Simulation summary

Ra2MnZrO6 in Fm-3m was studied in r²SCAN+U, where its Mn–O nearest-neighbor distance equals 1.97 Å, its Zr–O nearest-neighbor distance equals 2.13 Å and its Ra–O nearest-neighbor distance equals 2.90 Å. Within DFT-r2SCAN, Y4Mg5Ag in C2/m is found to have a reflectivity at 450 nm of 53 %, a reflectivity at 550 nm of 53 %, a reflectivity at 633 nm of 56 % and a reflectivity at 650 nm of 57 %.